Simulation summary

formula & space group & method & remark & result \\
\hline
IrPd$_{11}$Au$_4$Sn$_{10}$Sb$_6$(10$\bar{1}$0) & P$\bar{3}$m1, No. 164 & the study of adsorption in HSE06+D4 (starting from r²SCAN's structures) & on one of two sides that nearly tie & adsorption energy of S by HSE06+D4 -0.44 eV; adsorption energy of H less that of S by HSE06+D4 0.06 eV \\
Ba$_{12}$Mg$_2$ZrAs$_8$Se$_4$(100) & P2, No. 3 & the study of adsorption in HSE06+D4 (starting from r²SCAN+rVV10's structures) & - & adsorption energy of S by HSE06+D4 -1.30 eV \\
Ba$_3$SrTe$_2$Se$_2$(01$\bar{1}$8) & R$\bar{3}$m, No. 166 & the study of adsorption in HSE06+D4 (starting from r²SCAN+rVV10's structures) & - & adsorption energy of S by HSE06+D4 0.12 eV \\
Cu$_3$As(111) & Pm$\bar{3}$m, No. 221 & the study of adsorption in HSE06+D4 (starting from r²SCAN's structures) & - & adsorption energy of S by HSE06+D4 -0.69 eV \\
orthorhombic Cu$_3$Ge(010) & - & the study of adsorption in HSE06+D4 (starting from r²SCAN's structures) & - & adsorption energy of S by HSE06+D4 -0.77 eV \\
TlIn$_7$P$_8$(110) & F$\bar{4}$3m, No. 216 & the study of adsorption in HSE06+D4 (starting from r²SCAN+rVV10's structures) & - & adsorption energy of S by HSE06+D4 -0.35 eV \\